Simulation summary

* bare Pd(111), surface Pd atom (bonded to 9 Pd, and to Si and Cl of the adsorbate; 0.2 Å above the adsorbate-free surface's top heavy atom) beside reacted Si2Cl6 (split into Cl3Si (on Pd), 2 × Cl (on Pd) and ClSi (on Pd)), coverage 0.95 per nm²: r2SCAN+rVV10 (remark: other products may be lower) shortest Pd-Pd bond distance 2.79 Å, largest bonded Pd–Pd distance 2.88 Å, interatomic distance of the Pd-Si bond (substrate to adsorbate) 2.27 Å, interatomic distance of the Pd-Cl bond (substrate to adsorbate) 2.53 Å
* clean GaN(000-1)-2×2 with Ga adatoms, reaction AsH3(g) → AsH2* + H* (dissociative adsorption; AsH2 goes to the Ga adatom and H to the N rest atom) at an adatom and the nearest rest atom (bare Ga and bare N), 1.05 nm² cell: r2SCAN+rVV10 (remark: not checked against measurements) adsorption energy before reaction, E(adsorbed) − E(separated) -0.78 eV, reaction energy relative to the separated reactants -3.42 eV
* hydroxylated monoclinic HfO2(-111), with 2.3 terminal OH and 2.3 bridging OH per nm², band of the C-C stretch of CH3 bonded to C (2 modes per cell) at the reacting site after the step O-H* + GaEt3 → O-GaEt2* + C2H6, 1.3 nm² cell: rev-vdW-DF2 (remark: the product may have lower forms) mean bond distance of the stretching bonds 1.534 Å
* V2AlC (space group P63/mmc), Li on V's site: RPBE on r2SCAN geometries (remark: not checked against measurements) Li impurity formation energy, referenced to bulk Li and bulk V 1.84 eV